Simulation summary

We ran r2SCAN ΔSCF on a Zn atom (with a share of the trapped electrons; neighbours O at 1.92, 2.03 and 2.11 Å; nearest metal In at 2.56 Å; 1.76 Å from the defect) at an O vacancy holding one H (charge -1; as H on metal; the missing O was bonded to 2 In and 2 Zn; nearest metals Zn at 1.8 Å, In at 2.0 Å, Zn at 2.3 Å, In at 2.7 Å and In at 3.7 Å) in a-InGaZnO (In:Ga:Zn = 5:1:6) (remark: not checked against measurements; a learned potential made the glass; it may ionize in a larger cell; metals trap two of the electrons, and in HSE06 such forms are almost never as stable as charge +1; without the cell's charged background, about 0.2 eV higher per unit of positive charge) and found that its ΔEB(Zn 2p) with respect to the pristine-film Zn average is -0.18 eV.
When a Zn atom (bonded to 1 H at 1.70 Å and 3 O at 1.94 to 2.12 Å; bonded to the added H; 0.4 Å into the amorphous InGaZn4O7 from the interface) at an O vacancy with added 2 H (charge +2; 1.2 Å into the amorphous Al2O3 from the interface) in a stack of amorphous Al2O3/amorphous InGaZn4O7 heterostructure is calculated with r2SCAN ΔSCF on HSE06 geometries (remark: atoms' shifts narrowly missed their lab check; one small model of the interface; includes a wider rearrangement of the stack), the Zn 2p binding energy shift with respect to the same atom without the defect is 0.89 eV.
When a Zn atom (neighbours O at 1.82, 1.89 and 1.95 Å; nearest metal Zn at 2.68 Å; 3.0 Å from the defect) at an O vacancy (charge +2; the missing O was bonded to 2 In and 2 Zn; nearest metals Zn at 2.0 Å, In at 2.4 Å, In at 2.4 Å, Zn at 3.0 Å and Ga at 3.4 Å) in a-InGaZnO (In:Ga:Zn = 1:1:2) is calculated with LAK ΔSCF on r2SCAN geometries (remark: not checked against measurements; a learned potential made the glass; includes a lasting rearrangement of the glass; without the cell's charged background, about 0.2 eV higher per unit of positive charge), the ΔEB(Zn 2p) with respect to the pristine-film Zn average is 0.62 eV.
We ran LAK ΔSCF on r2SCAN geometries on a metal with a share of the trapped electrons at an O vacancy (charge 0) in amorphous InGaZnO4 (remark: not checked against measurements; a learned potential made the glass; some sites may ionize in a larger cell; some sites include a lasting rearrangement of the glass) and found that its mean Zn 2p binding energy of the 17 sites bound to 3 O minus that of all Zn atoms in the defect-free film is -0.03 eV and its mean Zn 2p binding energy of the 3 sites bound to 4 O minus that of all Zn atoms in the defect-free film is -0.34 eV.
We ran LAK ΔSCF on r2SCAN geometries on a Zn atom (with a share of the trapped electrons; neighbours O at 1.99, 2.13 and 2.22 Å; nearest metal Zn at 2.51 Å; 2.69 Å from the defect) at interstitial H (charge -1; as a hydroxyl; nearest metals Zn at 2.5 Å, Zn at 2.6 Å, Zn at 2.7 Å, Ga at 2.8 Å and Ga at 2.8 Å) in a-InGaZnO (In:Ga:Zn = 1:3:6) (remark: not checked against measurements; a learned potential made the glass; metals trap two of the electrons, and in HSE06 such forms are almost never as stable as charge +1; without the cell's charged background, about 0.2 eV higher per unit of positive charge) and found that its ΔEB(Zn 2p) with respect to the pristine-film Zn average is 0.41 eV.
We ran LAK ΔSCF on r2SCAN geometries on a Zn atom (with a share of the trapped electrons; neighbours O at 2.03, 2.03 and 2.07 Å; nearest metal In at 2.62 Å; 2.39 Å from the defect) at interstitial H (charge -1; as a hydroxyl; nearest metals Zn at 2.4 Å, In at 2.6 Å, Zn at 2.6 Å, In at 2.7 Å and Zn at 2.9 Å) in amorphous In-Ga-Zn oxide (In:Ga:Zn = 5:1:3) (remark: not checked against measurements; a learned potential made the glass; it may ionize in a larger cell; metals trap two of the electrons, and in HSE06 such forms are almost never as stable as charge +1; includes a lasting rearrangement of the glass; without the cell's charged background, about 0.2 eV higher per unit of positive charge) and found that its ΔEB(Zn 2p) with respect to the pristine-film Zn average is 0.06 eV.
We ran r2SCAN ΔSCF on a Zn atom (neighbours O at 1.91, 1.92, 2.02 and 2.02 Å; nearest metal In at 2.88 Å) in a-InGaZnO (In:Ga:Zn = 4:2:3) (quenched, defect-free, sample ID 1) (remark: not checked against measurements; a learned potential made the glass) and found that its ΔEB(Zn 2p) with respect to the pristine-film Zn average is 0.16 eV.
When the nearest metal to an H on metal at interstitial H (charge -1) in a-InGaZnO (In:Ga:Zn = 2:1:3) is calculated with LAK ΔSCF on r2SCAN geometries (remark: not checked against measurements; a learned potential made the glass; without the cell's charged background, about 0.2 eV higher per unit of positive charge; some sites aren't minima in HSE06; most sites probably have a lower form), the average Zn 2p binding energy shift for 4 sites occupied by Zn, with respect to the Zn average in the defect-free film is 0.14 eV, the lower end of the range of Zn 2p binding-energy shifts ΔEb at 4 Zn sites (zero at the Zn mean of the film without defects) is -0.39 eV and the Zn 2p BE shift vs. the defect-free film's Zn mean (highest of 4 sites occupied by Zn) is 0.66 eV.